Computed values

a-InGaO (In:Ga = 2:1), O atom (bonded to 4 In; 2.92 Å from the defect) at interstitial H (charge +1; as a hydroxyl; nearest metals In at 2.6 Å, In at 2.8 Å, In at 2.8 Å, Ga at 3.3 Å and In at 3.6 Å) / r2SCAN (remark: such values missed their lab check; a learned potential made the glass) / quadrupole coupling C_Q of ¹⁷O 1.46 MHz / field-gradient asymmetry η 0.08
In2S3/In2S3 bilayer with α-In2Se3-type layers, sixfold sides facing each other and stacking sequence AbBcA BaCcB, +2% equibiaxial strain, bottom-up stacking notation, uppercase anions / rev-vdW-DF2 with spin-orbit coupling (remark: not checked against measurements) / valence band maximum relative to the vacuum above (at 0.44 of the way from Γ to K) -5.596 eV / share of the valence band maximum on layer 1 from the bottom 50 % / share of the valence band maximum on layer 2 from the bottom 50 % / conduction band minimum relative to the vacuum above (at Γ) -4.945 eV / share of the conduction band minimum on layer 1 from the bottom 51 % / share of the conduction band minimum on layer 2 from the bottom 49 %
CoSi2 (space group Fm-3m, cubic), CaF2-type, under pure shear stress on (110) along [001] / r2SCAN (remark: past the first instability in r2SCAN) / volume change (at 14% shear strain) 0.5 %
a-GaZnO (Ga:Zn = 1:1), Ga atom (bonded to 4 O; 3.88 Å from the defect) at an O vacancy (charge 0; the missing O was bonded to 3 Ga; nearest metals Ga at 1.6 Å, Ga at 1.7 Å, Ga at 2.4 Å, Zn at 3.0 Å and Zn at 3.4 Å) / LAK on r2SCAN geometries (remark: such values missed their lab check; a learned potential made the glass) / quadrupole coupling C_Q of ⁷¹Ga 22.5 MHz
[Cu(C5HF6O2)(H2O)4]⁺ in aqueous solution, octahedral, doublet, ligand bound by 2 carbonyl O; ligand, in any protonation state: hexafluoroacetylacetonate / ωB97M-V/SMD//B3LYP-D4 with no outer waters / intrinsic atomic orbital charge on Cu 1.45 e / intrinsic atomic orbital charge on the hexafluoroacetylacetonate ligand -0.72 e / mean intrinsic atomic orbital charge per water ligand 0.07 e / intrinsic atomic orbital charge on the most positive H 0.441 e / spin population on Cu 0.78
a-InZnO (In:Zn = 1:2), Zn atom (bonded to 4 O at 1.83 to 2.07 Å), no defects, quench #6 / HSE06 on r2SCAN geometries (remark: such values missed their lab check; a learned potential made the glass) / quadrupole coupling C_Q of ⁶⁷Zn -29.8 MHz
hydroxylated α-cristobalite SiO2(101) (single silanols, 4.9 OH/nm²), band of the bend of OH bonded to Hf and Si (one mode per cell) at the reacting site after the step O-HfI3* + H2S → O-HfI2(SH)* + HI (earlier: HfI4 binds at O-H and loses I as HI), 1.6 nm² supercell / PBEsol (remark: not checked against measurements; the product may have lower forms; rough, from few k-points) / infrared intensity (per cell, summed over both in-plane directions) 110 km/mol
wurtzite AlN, complex of S substituting for N and a vacancy on the Al sublattice, charge +1, spin 3/2, about Cs symmetry, nucleus: N with 4 Al at 1.89 Å, 2.87 Å from the atom with the most spin, mean of 2 alike / DD-PBE0 on HSE06 geometries (remark: the ground state is unsure) / isotropic ¹⁴N hyperfine coupling a 1.39 MHz / axial ¹⁴N hyperfine coupling b (A∥ = a + 2b) 0.79 MHz / quadrupole coupling eQVzz/h of ¹⁴N 0.12 MHz / net spin on the atom (in its Voronoi cell) 0.040 electrons
amorphous phase of In-Ga-Zn-O with 5:1:3 cation stoichiometry, Zn atom (bonded to 4 O; 2.16 Å from the defect) at an O vacancy (charge +2; the missing O was bonded to 1 In and 3 Zn; nearest metals Zn at 2.2 Å, In at 2.2 Å, Zn at 2.3 Å, Zn at 2.3 Å and In at 2.8 Å) / r2SCAN (remark: not checked against measurements; a learned potential made the glass; without the cell's charged background, about 0.2 eV higher per unit of positive charge; with the core hole its sign may differ) / initial-state Zn 1s binding-energy shift (relative to its element's mean in the defect-free film) 0.63 eV / initial-state Zn 1s binding-energy shift (relative to the same atom without the defect) 0.22 eV
the gas-phase dissociative ionization e⁻ + SiF2(NMe2) → SiF2 + NMe2⁺ (rearranged) + 2 e⁻ / PBE0-D3(BJ)//ωB97X-D3(BJ) (remark: not checked against measurements) / thermochemical threshold energy at 0 K 8.01 eV
F-covered bixbyite In2O3(111) with 3.4 F atoms per nm², reaction In* + 3 F* + Htfac(g) → In vacancy + InF2(tfac)(g) + HF(g) (tfac = trifluoroacetylacetonate) at a top In atom (originally bonded to 3 O and 3 F), surface unit cell of 1.78 nm² / HSE06-D3(BJ)//r2SCAN+rVV10 (remark: r2SCAN+rVV10 missed its lab check on which materials etch) / overall reaction energy per atom removed 5.33 eV
(110) ZnF2, reaction Zn* + F* + iPrOH(g) → Zn(OiPr)* + HF(g) at a top Zn atom (originally bonded to 5 F), surface unit cell of 1.65 nm² / RPBE//r2SCAN+rVV10 (remark: not checked against measurements) / reaction energy of the ligand's uptake 0.49 eV
Ir in place of one Ru atom 2.1 Å below the Ru(0001) surface / BEEF-vdW on rescaled rev-vdW-DF2 geometries (remark: the same calculation in rev-vdW-DF2 missed its lab check on pure metals) / substitution energy (Ir taken from solid Ir, Ru returned to solid Ru) -0.06 eV / segregation energy (from the like site 4.2 Å deep, negative if this site is favored) 0.17 eV
Pd2Si (space group P-62m, hexagonal), interstitial B diffusion, highest-D direction, near-isotropic, exposed to B2H6 and H2 each at 1 bar, Henrian behavior and no compound precipitation assumed / PBEsol + harmonic transition-state theory on rescaled r2SCAN geometries and vibrations (remark: not checked against measurements) / log10 of the permeability in atoms/(m s) (100 °C) -1.7
α-GaN, complex of Mn substituting for Ga and O substituting for N, charge 0, spin 5/2, about Cs symmetry, nucleus: Mn with 3 N at 2.05 Å and 1 O at 2.16 Å, part of the defect and with the most spin / PBEsol on HSE06 geometries / net spin on the atom (in its Voronoi cell) 4.382 electrons
reaction Ti(CH3)Cl3(g) + 7/2 [AlH(CH3)2]2(g) → TiAl(s) + 3 Al(CH3)3(g) + 3 Al(CH3)2Cl(g) + 7/2 H2(g) / ωB97M(2) with measured sublimation enthalpies and rev-vdW-DF2's formation energy of the solid (remark: the same calculation in ωB97M-V missed its lab check) / reaction enthalpy at 298 K 0.73 eV
tetragonal perovskite PbTiO3, Ta substituting for Ti / HSE06 (remark: spin-orbit coupling matters here, and is left out; less sure for a partly filled d or f shell; the host's gap is unsure; this method missed its lab check) / transition level below conduction band (+1/0) 0.35 eV
initially bare Pd(111), after adsorbing 5.1 F per nm², 0.79 nm² cell / rev-vdW-DF2//r2SCAN+rVV10 (remark: its electronic state is in doubt; r2SCAN+rVV10 missed its lab check on level shifts; r2SCAN+rVV10's magnetism here may be an artefact) / work function 6.66 eV / change in work function from the unmodified surface 1.16 eV
unsupported 6-cation-layer (100) slab cleaved from ferroelectric o-HfO2 (Pca21), c-polar, 1×2 surface cell (51 Å²), clean faces, 2 In_Hf + 1 V_O, in the middle of the film / r2SCAN+rVV10 (remark: not checked against measurements; the doped film is only metastable) / mean change on doping in the bond vectors of cation layer 1 (counted from the surface, mean of both faces) 0.19 Å / mean change on doping in the bond vectors of cation layer 2 (counted from the surface, mean of both faces) 0.22 Å / mean change on doping in the bond vectors of cation layer 3 (counted from the surface, mean of both faces) 0.20 Å
surface Al(CH3)3 splitting into Al(CH3)2 and CH3, all adsorbed, on Al/Sc-terminated Al3Sc(111) precovered with 8.6 Cl per nm², 1.16 nm² surface supercell / RPBE//rev-vdW-DF2 (remark: the layer rearranges into a higher form than its reference, and a lower one may exist) / reverse activation barrier from the separately adsorbed products 1.96 eV
wurtzite AlN with O on 6.25% of the anion sites and compensating vacancies on 2.08% of the cation sites, (0001) film at -1% biaxial strain, Al47N45O3 cell, uniform polarization reversal through the layered hexagonal structure / r2SCAN+rVV10 (remark: this method missed its lab check; real films switch at far lower fields) / intrinsic coercive field from the path's steepest slope (forward) 43.1 MV/cm / intrinsic coercive field from the path's steepest slope (backward) 43.2 MV/cm
Hf on Si's site near the interface of Hf0.5Zr0.5O2/SiO2 on Si(001), 2.5 Å into the amorphous SiO2 from interface 2, the first interface of SiO2 with Hf0.5Zr0.5O2, at a site bonded to 4 O, Fermi level at the VBM of Si, against hcp Hf and Si / r2SCAN (remark: one site in one model; not converged with the cell's size; not checked against measurements) / formation energy (charge 0) -0.91 eV
a free-standing (111) film of 5 cation layers cut from cubic (Fm-3m) HfO2, with 2 H2O taken up on each face per 44 Å² cell / r2SCAN+rVV10 (remark: not checked against measurements; the film left that phase as it relaxed, and what it became depends on the search; sensitive to the arrangement of H) / mean bond length of O bound to 3 cations (at the face with the lower vacuum level) 2.12 Å / mean Bader charge of O bound to 3 cations (at the face with the lower vacuum level) -1.32 e / mean bond length of O bound to 4 cations (at the face with the lower vacuum level) 2.24 Å / mean Bader charge of O bound to 4 cations (at the face with the lower vacuum level) -1.35 e / mean bond length of OH bound to 1 cation (at the face with the lower vacuum level) 2.01 Å / mean Bader charge of OH bound to 1 cation (at the face with the lower vacuum level) -0.66 e
a-InZnO (In:Zn = 2:1), O atom (bonded to 3 In and 1 Zn; 2.96 Å from the defect) at interstitial H (charge -1; as H on metal; nearest metals Zn at 1.8 Å, In at 1.9 Å, Zn at 2.3 Å, Zn at 2.9 Å and In at 3.5 Å) / r2SCAN (remark: such values missed their lab check; a learned potential made the glass; usually not the lowest form at this charge) / quadrupole coupling C_Q of ¹⁷O 3.07 MHz / field-gradient asymmetry η 0.70
the reaction Hf(CH3)(NH2)Cp2* + H* → Hf(NH2)Cp2* + CH4* on Hf/N-terminated HfN(100) / optB88-vdW//rev-vdW-DF2 (remark: this method puts whole depositions too far uphill) / reaction energy (each species adsorbed separately) 0.01 eV
bare rutile SnO2(110), ordered monolayer of the sulfonic acid C4H10O3S (R-SO3H → RSO3* + H*, R = butyl, H* on a surface anion), 2.33 molecules per nm², 1 per cell / rev-vdW-DF2 (remark: not checked against measurements; sensitive to the slab's thickness) / reaction energy per molecule (from the uncoated surface and the gas, negative if favourable) -3.23 eV / reaction energy per area (from the uncoated surface and the gas, negative if favourable) -7.5 eV/nm²
bare TiN(100), surface N atom (bonded to 5 Ti, and to Si of the adsorbate; level with the adsorbate-free surface's top heavy atom) beside intact adsorbed SiH2, coverage 0.86 per nm² / r2SCAN on r2SCAN+rVV10 geometries / Bader charge of N (ground state) -2.03 e / Bader charge of N (with the core hole, counting its charge) -1.65 e
underdense amorphous InGaZnO4 of density 4.75 g/cm³, In atom (neighbours O at 2.13, 2.15, 2.15, 2.24, 2.29 and 2.50 Å; nearest metal Ga at 3.09 Å; 2.07 Å from the defect) at an O vacancy (charge +1; the missing O was bonded to 1 In, 1 Ga and 2 Zn; nearest metals Ga at 2.0 Å, In at 2.1 Å, Zn at 2.7 Å, Zn at 2.8 Å and In at 3.3 Å) / HSE06 on r2SCAN geometries (remark: a learned potential made the glass; this form is never the stable one in HSE06) / net s spin on the atom (in its PAW sphere) 0.004 electrons / net p spin on the atom (in its PAW sphere) 0.001 electrons / net d spin on the atom (in its PAW sphere) 0.001 electrons
the reaction CH3C(C)CH* → CH3CCH* + C* on Al/Ru-terminated RuAl(110) / optB88-vdW//rev-vdW-DF2 (remark: the same calculation in rev-vdW-DF2 missed its lab check) / activation barrier from the adsorbed reactant 0.90 eV
Pt(111)/wz-AlN(0001)/Pt(111) heterostructure under short-circuit conditions, 8 cation planes thick, fcc Pt strained to fit the film, abrupt single-domain model, with 1/3 N removed for each outermost cation at its top interface, polarized away from the top interface, at the interface that the polarization points toward / r2SCAN+rVV10 (remark: not checked against measurements; an electrode reconstructed) / distance from the film's outermost cations to the electrode's first plane 2.37 Å / buckling of the electrode's first plane 0.07 Å / Bader charge of the nearer half of the electrode -6.90 e/nm² / mean Bader charge of the film's outermost N -2.36 e / greatest height of the film's N beyond its outermost cations -0.58 Å
CH4* on clean W2N(001) (tetragonal, β-Mo2N prototype), molecular adsorption, coverage 0.68 nm⁻² / rev-vdW-DF2 (remark: the same calculation in r2SCAN+rVV10 missed its lab check; the surface is metastable, as it has a lower form) / adsorption energy (negative if bound) -0.19 eV
nitrogen on the oxygen site near the interface of a-Al2O3 on a-InGaZnO4, at a depth of 0.4 Å in amorphous Al2O3 from interface 2, with 2 Al and 2 In nearest neighbors / r2SCAN (remark: one site in one model; a metastable level in HSE06; the glass itself may hold the carrier; includes a wider rearrangement of the stack; the same calculation in HSE06 missed its lab check) / transition level above valence band of amorphous InGaZnO4 (+2/+1) 1.12 eV / transition level above valence band of amorphous InGaZnO4 (+1/0) 0.97 eV